Computed values

Calculations on an O atom (bonded to 3 Ga; 3.80 Å from the defect) at interstitial H (charge -1; as a hydroxyl; nearest metals Zn at 2.3 Å, Ga at 2.4 Å, Zn at 2.9 Å, Ga at 2.9 Å and Ga at 3.1 Å) in amorphous Ga-Zn-O with Ga:Zn = 2:1 with r2SCAN (remark: not checked against measurements; a learned potential made the glass; metals trap two of the electrons; includes a lasting rearrangement of the glass; without the cell's charged background, about 0.2 eV higher per unit of positive charge; with the core hole its sign may differ) yield an initial-state ΔBE(O 1s) vs. the O mean in the defect-free film of 0.46 eV and an initial-state O 1s core-level binding energy shift relative to the same atom in the defect-free structure of -0.46 eV.
With r2SCAN, we obtain for an O atom (bonded to 1 Ga and 2 Zn; 3.74 Å from the defect) at interstitial H (charge -1; as H on metal; nearest metals Ga at 1.5 Å, Zn at 2.1 Å, Ga at 2.7 Å, Zn at 2.9 Å and Ga at 3.1 Å) in amorphous Ga-Zn oxide (Ga:Zn = 1:1) (remark: not checked against measurements; a learned potential made the glass; usually not the lowest form at this charge; includes a lasting rearrangement of the glass; without the cell's charged background, about 0.2 eV higher per unit of positive charge; with the core hole its sign may differ) an initial-state ΔBE(O 1s) vs. the O mean in the defect-free film of -0.51 eV and an initial-state O 1s core-level binding energy shift relative to the same atom in the defect-free structure of 0.02 eV.
Calculations on an O atom (bonded to 4 Zn; 3.69 Å from the defect) at interstitial H (charge +1; as a hydroxyl; nearest metals Ga at 2.5 Å, Zn at 2.6 Å, Zn at 2.9 Å, Zn at 2.9 Å and Zn at 3.0 Å) in amorphous Ga-Zn-O with Ga:Zn = 1:5 with r2SCAN (remark: not checked against measurements; a learned potential made the glass; without the cell's charged background, about 0.2 eV higher per unit of positive charge; with the core hole its sign may differ) yield an initial-state ΔBE(O 1s) vs. the O mean in the defect-free film of 0.26 eV and an initial-state O 1s core-level binding energy shift relative to the same atom in the defect-free structure of 0.07 eV.
With r2SCAN, we obtain for an O atom (bonded to 2 Ga and 1 Zn; 3.70 Å from the defect) at an O vacancy with one H 2.5 Å away (charge -1; as H on metal; the missing O was bonded to 2 In and 2 Zn; the metals nearest to the vacant site are In at 1.7 Å, Zn at 1.8 Å, In at 2.1 Å, Zn at 2.3 Å and Ga at 3.4 Å) in a-InGaZnO₄ (low density, 5.24 g/cc) (remark: not checked against measurements; a learned potential made the glass; it may ionize in a larger cell; metals trap two of the electrons, and in HSE06 such forms are almost never as stable as charge +1; without the cell's charged background, about 0.2 eV higher per unit of positive charge; with the core hole its sign may differ) an initial-state ΔBE(O 1s) vs. the O mean in the defect-free film of -0.28 eV and an initial-state O 1s core-level binding energy shift relative to the same atom in the defect-free structure of -0.02 eV.